| Compound | Space group | Method | Result |
|---|---|---|---|
| Mg(CF4)3(PF6)2 | #1 | r²SCAN+rVV10 | density 2.41 g/cm³; energy above competing phases 48 meV/atom; cohesive energy 4.27 eV/atom |
| MnInO3 | #160 | DFT (r2SCAN) | density 6.27 g/cm³; energy above competing phases 24 meV/atom; cohesive energy 4.78 eV/atom |
| KBC2O6 | C2 | DFT (r2SCAN) | density 2.33 g/cm³; energy above competing phases 20 meV/atom; cohesive energy 5.74 eV/atom |
| Ag3ZrNbS5 | #8 | r²SCAN+rVV10 | density 5.60 g/cm³; energy above competing phases 76 meV/atom; cohesive energy 4.64 eV/atom; states at Fermi level 0.15 per eV per atom |